Computed values

r²SCAN+rVV10 gives TiSi2N4 in P6_3/mmc, hexagonal (spin polarisation off) a density of 3.72 g/cm³ and a cohesive energy of 6.13 eV/atom.